Simulation summary

the gas-phase ligand exchange Hf(CH3O)4 + Si2H6 → HfH(CH3O)3 + CH3OSiH2SiH3 / transition-state theory with Eckart tunneling on ωB97M-V//ωB97X-D3(BJ) (remark: not checked against measurements) / log10 of the bimolecular rate constant in cm³/(molecule·s) at 100 °C (high-pressure limit): -19.6 / log10 of the bimolecular rate constant in cm³/(molecule·s) at 200 °C (high-pressure limit): -18.1 / log10 of the bimolecular rate constant in cm³/(molecule·s) at 300 °C (high-pressure limit): -17.3 / log10 of the bimolecular rate constant in cm³/(molecule·s) at 400 °C (high-pressure limit): -16.7
amorphous InGaZnO4 of low density (5.24 g/cm³), Zn atom (bonded to 4 O; to 3 O without the defect; 3.75 Å from the defect) at interstitial H (charge -1; as H on metal; nearest metals Ga at 1.5 Å, Ga at 2.8 Å, Zn at 3.0 Å, Ga at 3.1 Å and Zn at 3.7 Å) / LAK on r2SCAN geometries (remark: such values missed their lab check; a learned potential made the glass; usually not the lowest form at this charge) / ⁶⁷Zn C_Q: 49.0 MHz
amorphous HfO2 with 6.7 OH/nm², reaction O-H* + HfCl4 → O-HfCl3* + HCl at a full inhibitor layer of HCOOH (bound by HCOOH + OH* → CHO2* + H2O; 6.7 per nm²), less one molecule per cell,, 1.19 nm² supercell, gas pressure 10 Pa / transition-state theory on HSE06-D3(BJ)//r2SCAN+rVV10 (remark: not checked against measurements; from a constrained structure, not a true saddle; one patch of a glass that a learned potential made; with estimated vibrations) / common logarithm of the forward reaction rate coefficient (per second, from the adsorbed state) at 250 °C: -10.3
AlN(0001) with 0.75 ML NH2 + 0.25 ML NH3 on the surface Al atoms, reaction Mo(C6H6)2 → Mo(C6H6)* + C6H6, 1.00 nm² supercell / r2SCAN+rVV10 (remark: not checked against measurements; a structure isn't fully relaxed; the polar slab has an unscreened field) / E(separated products) − E(separated reactants): 0.97 eV
electron-induced loss of a singly charged fluorine cation from gas-phase TaHF2 leaving neutral TaHF and 2 free electrons / CCSD(T)//ωB97X-D3(BJ) (remark: not checked against measurements; a ground state's spin is unsure) / minimum energy thermochemically required for the reaction at 0 K: 24.26 eV
MeSH adsorbed on bare Mo(110), coverage 0.89 per nm², reacted: split into CH3S (on Mo) and H (on Mo), 1 S-H bond opened / vdW-DF2 (remark: the same calculation in r2SCAN+rVV10 missed its lab check; other products may be lower) / reactive adsorption energy relative to the gas-phase molecule (negative = exothermic): -2.44 eV
SiI2 on Co/Si-terminated CoSi(100) in the presence of preadsorbed oxygen (7.7 × 10¹⁴ atoms/cm²), surface cell area 1.17 nm² / rev-vdW-DF2 (remark: the surface itself rearranges; the layer rearranges into a higher form than its reference, and a lower one may exist; the layer has a lower arrangement that the search missed) / net Bader charge of the adsorbate: 0.20 e / ΔWF on adsorption: -0.41 eV / highest-frequency harmonic mode of the adsorbate: 336 cm-1
amorphous SiO2 with 4.1 OH per nm², carrying the product of Ru(chd)(CO)3 → Ru(chd)(CO)2* + CO, reaction Ru(chd)(CO)2* + H2 → Ru(chd)(CO)2(H2) (which leaves the surface), 1.45 nm² cell / r2SCAN+rVV10 (remark: one patch of a glass that a learned potential made; the precursor's own reaction is doubtful; the slab has a lower form) / net Bader charge of the reacting O atom at the TS: -1.49 e / net Bader charge of the reacting Ru atom at the TS: 0.80 e
adlayer of Cp on Si-terminated NiSi2(111), surface cell area 1.15 nm² / rev-vdW-DF2 / Φ at 3.5 adsorbates per nm²: 4.23 eV / mean Bader charge per adsorbate at 3.5 per nm²: -1.07 e / Φ at 4.3 adsorbates per nm²: 4.15 eV / mean Bader charge per adsorbate at 4.3 per nm²: -0.73 e / Φ at 5.2 adsorbates per nm²: 4.29 eV / mean Bader charge per adsorbate at 5.2 per nm²: -0.59 e
1T-SnS2 (monolayer, free-standing), defect: Sn adatom / r2SCAN+rVV10 (remark: depends on the cell's size; not checked against measurements) / formation energy of the neutral defect relative to α-Sn: 0.88 eV / formation energy in charge state 0 with the chemical potentials at the Sn-rich limit: 0.88 eV / formation energy in charge state 0 with the chemical potentials at the S-rich limit: 2.26 eV
clean (110) surface of tungsten, reaction Mo(C6H6)2 → C12H11Mo* + H* (by C-H scission) at a full inhibitor layer of acetylacetone (enol) (bound by Hacac → C5H7O2* + ½ H2; 2.7 per nm²), 1.48 nm² supercell / rev-vdW-DF2//r2SCAN+rVV10 (remark: not checked against measurements; a structure isn't fully relaxed) / ΔE, separated reactants → adsorbed products: 2.23 eV
the gas-phase reaction Ti(vinyl)(NMe2)3 → Ti(NMe2)3 + vinyl / a collision-limit estimate on PBE0-D3(BJ) (remark: not checked against measurements) / log10 of the upper-bound first-order rate constant (s⁻¹) in the high-pressure limit at 200 °C: -14.1 / log10 of the upper-bound first-order rate constant (s⁻¹) in the high-pressure limit at 300 °C: -8.4 / log10 of the upper-bound first-order rate constant (s⁻¹) in the high-pressure limit at 400 °C: -4.3
Rh3P2 (P-4m2, No. 115), structure optimized with r2SCAN / r2SCAN + Boltzmann transport with a constant mean free path (remark: this method missed its lab check; the lattice has imaginary phonons at 295 K in one or more functionals) / initial slope dρ_H/dB of the ordinary Hall resistivity for B ∥ a at 295 K (negative if electron-like): 1.29 ×10⁻¹⁰ m³/C / low-field ordinary RH (295 K, H ∥ c): -0.260 ×10⁻¹⁰ m³/C / orientationally averaged weak-field ordinary Hall coefficient at 295 K: 0.777 ×10⁻¹⁰ m³/C
wurtzite Al0.75Sc0.25N with Be on 18.8% of the cation sites and compensating vacancies on 6.25% of the N sites, stress-free, one quasi-random Al27Sc12Be9N45 cell, single domain / r²SCAN (remark: the same calculation in r2SCAN+rVV10 missed its lab check) / piezoelectric tensor component d33: 26.5 pm/V / piezoelectric tensor component d31: -9.5 pm/V / piezoelectric tensor component d15: -1.0 pm/V / effective d33,f of a film clamped by its substrate, along c: 14.00 pm/V
clean (111) surface of platinum, reaction MoCl5 → MoCl4* + Cl* at a full inhibitor layer of acetic acid (bound by AcOH → C2H3O2* + ½ H2; 7.2 per nm²), 1.67 nm² supercell / r2SCAN+rVV10 (remark: not checked against measurements; a surface atom is drawn up, over an unknown barrier; an inhibitor lifts off the surface, over an unknown barrier; an unconfirmed saddle; includes a rearrangement of the surface; the adsorbed precursor is ionized, so this holds only at about one per cell; the inhibitors move aside, over an unknown barrier) / activation barrier from the adsorbed state: 2.25 eV
Mn substituting for Cu at the (101)[010] symmetric tilt grain boundary in θ-CuAl2, with 4.34 solute atoms per square nanometre / r2SCAN + Landauer transport (remark: this method missed its lab check on pure metals' clean boundaries; a lower structure of the clean boundary exists; the solute hardly binds there; the solute's site lies off the boundary plane; the functionals differ widely on the added resistance; what a magnetic solute adds depends strongly on the functional; the functionals differ on the solute's moment; may not be converged) / excess specific resistance relative to the clean boundary: 0.298 fΩ m² / resistance–area product (RA): 0.966 fΩ m² / ⟨R⟩, average electron reflection probability: 48.6 % / ballistic Landauer conductance per unit area: 0.5025 ×10¹⁵ S/m²
reaction Ru(chd)(CO)3* + O* → Ru(chd)(CO)2* + CO2* on Ru(10-11), chd: 1,3-cyclohexadiene / rev-vdW-DF2 (remark: this method missed its lab check; only an estimate, as no saddle converged) / reaction barrier referenced to the separately adsorbed reactants: 1.65 eV
polar orthorhombic (Pca21) Hf0.5Zr0.5O2 with Ga on 6.25% of the cation sites and compensating vacancies on 1.56% of the O sites, clamped to the polar phase's (111) plane at +2% biaxial strain, in its own lowest orientation, one quasi-random Hf15Zr15Ga2O63 cell / r2SCAN+rVV10 (remark: not checked against measurements) / relative energy with respect to the ferroelectric Pca2_1 film: 0.0 meV per formula unit
gas-phase dissociation Hf(NMe2)(OH)2⁻ → Hf(NMe2)(OH) + OH⁻ / ωB97M-V//ωB97X-D3(BJ) (remark: not checked against measurements) / reaction energy for dissociation at 0 K: 4.04 eV
V_O defect in amorphous Ga2O3, N = 180 atoms, sample 4 / HISS + transition-state theory with r2SCAN prefactors (remark: a learned potential made the glass; not checked against measurements; corrected for the glass's own relaxation; a lower path may be missing) / Arrhenius activation energy of the defect diffusivity (q = +2, 100–400 °C): 1.84 eV / log D0 (base 10, D0 in cm²/s) from the Arrhenius relation D = D0 exp(-Ea/kT), q = +2, 100 to 400 °C: -0.6
beta-silicon nitride, Au(i), charge -2, spin 1/2, about Cs symmetry, nucleus: Si with 4 N at 1.68 to 1.74 Å, 5.54 Å from the atom with the most spin / DD-PBE0 on HSE06 geometries (remark: this charge is never the stable one) / site spin magnetisation (Voronoi-cell integration): 0.004 electrons
amorphous In-Ga-Zn oxide (In:Ga:Zn = 1:4:1), O atom (neighbours Ga at 1.85 Å (which has 4 O), Ga at 1.87 Å (4 O), Zn at 1.97 Å (5 O); 2.51 Å from the defect) at interstitial H (charge -1; as H on metal; nearest metals Ga at 1.6 Å, Zn at 2.5 Å, Ga at 2.7 Å, In at 2.9 Å and In at 3.3 Å) / LAK ΔSCF on r2SCAN geometries (remark: not checked against measurements; a learned potential made the glass; usually not the lowest form at this charge; without the cell's charged background, about 0.2 eV higher per unit of positive charge) / XPS chemical shift ΔEb of the O 1s level relative to its mean in the defect-free film: 0.26 eV
gaseous CrO2Br⁻, triplet, anion of: bromodioxochromium / B2GP-PLYP-D3(BJ)//ωB97X-D3(BJ) (remark: the singlet is spin-contaminated, so the true gap is probably about twice this) / electronic energy of the singlet state with respect to the triplet state: 0.31 eV
free-standing slab model of the anatase (I41/amd) TiO2 (110) surface containing 12 cation layers, unpassivated / r2SCAN+rVV10 (remark: this method missed its lab check) / expansion (+) or contraction (−) of the 1–2 cation layer spacing relative to bulk (numbering starts at the outermost layer, both faces averaged): -41.9 % / expansion (+) or contraction (−) of the 2–3 cation layer spacing relative to bulk (numbering starts at the outermost layer, both faces averaged): 25.4 % / expansion (+) or contraction (−) of the 3–4 cation layer spacing relative to bulk (numbering starts at the outermost layer, both faces averaged): -15.9 % / expansion (+) or contraction (−) of the 4–5 cation layer spacing relative to bulk (numbering starts at the outermost layer, both faces averaged): 11.6 % / expansion (+) or contraction (−) of the 5–6 cation layer spacing relative to bulk (numbering starts at the outermost layer, both faces averaged): -9.1 % / expansion (+) or contraction (−) of the 6–7 cation layer spacing relative to bulk (numbering starts at the outermost layer, both faces averaged): 8.6 %
H-terminated Si(110) (apart from the reaction site), band of the Ge-Si stretch of SiH3 bonded to Ge (mixed with the motion of the slab's own bonds; one mode per cell) at the reacting site before the step SiH3* → SiH* + H2(g) (at two bonded surface atoms (Ge-SiH3 and Ge-H)), cell area 1.3 nm² / rev-vdW-DF2 / bond length averaged over the stretching bonds: 2.406 Å
gas-phase negative ion formation via e⁻ + SOF3 → SOF2 + F⁻ / PBE0-D3(BJ)//ωB97X-D3(BJ) (remark: not checked against measurements) / minimum energy thermochemically required for the reaction at 0 K: -2.13 eV
V(001)/P4mm-KNbO3(001)/V(001) junction in short circuit, 17 cation layers, NbO2-terminated, bcc V strained to match the film, abrupt interfaces, single domain / r2SCAN+rVV10 (remark: this method missed its lab check; the electrode is strained by up to 5.8%; sensitive to spin; carriers spilled into the film in r2SCAN+rVV10, so barriers and fields reflect a pinned band edge, not the interface; includes any change in the interface's bonding) / ferroelectric modulation of the electron barrier height (polarisation away from minus towards the electrode): 0.73 eV / change in electron Schottky barrier height on polarization reversal, scaled to a thick film (P away from minus toward the electrode): 1.01 eV / effective screening length of the metal–ferroelectric interface: 0.118 Å
ion-pair dissociation of gaseous Ge(OH) into Ge⁺ and OH⁻ by electron impact / B2GP-PLYP-D3(BJ)//ωB97X-D3(BJ) (remark: not checked against measurements) / minimum energy thermochemically required for the reaction at 0 K: 10.21 eV
gas-phase dissociative ionization e⁻ + MoCpH(CO)3 → MoH(CO)3 + Cp⁺ + 2 e⁻ / r2SCAN-D4//ωB97X-D3(BJ) (remark: not checked against measurements) / minimum energy thermochemically required for the reaction at 0 K: 12.96 eV
InAl7N8 (Cm, No. 8), Sb(Al), ordered-alloy cell, site 2a, N coordination number 4, mean interatomic distance to these N atoms 1.91 Å / HSE06 / q_max (stable charge states): 2 e / lowest thermodynamically stable charge state: -1 e
amorphous sp²-bonded BN, reaction B-N + HF → B-F + H-N of one molecule with one B-N bond, at one 1.48 Å bond picked for a low transition state, with the attacked B bonded to 3 N, and the leaving N to 3 B at angles of 102° and 143° to the bond, in the product / r2SCAN+rVV10 (remark: the glass is a bond-switching model; other bonds change too) / B–N distance (attacked atom to leaving atom): 3.36 Å / B–F distance (attacked atom to the molecule's F): 1.34 Å / distance between the F of the molecule and the transferred H: 3.14 Å / N(leaving)–H(transferred) distance: 1.01 Å
organosilica glass (SiCOH) with Si:CH3 = 3:2 (model composition Si27C18O45H54), reaction Si-O + HF → Si-F + H-O of one molecule with one Si-O bond, single typical site: bond length 1.61 Å, Si under attack with 4 O neighbors, departing O with 2 Si neighbors and a bond angle of 145° / transition-state theory on r2SCAN+rVV10 (remark: not checked against measurements; the glass is a bond-switching model; may be several orders of magnitude too high; the highest of 2 saddles; no tunnelling or back reaction) / intrinsic rate constant at 25 °C with the molecule in place at the bond (log10 of the value in s⁻¹): -10.6 / base-10 logarithm of the per-bond reaction rate in s⁻¹ under equilibrium with the gas phase (p = 1 bar, T = 25 °C): -10.7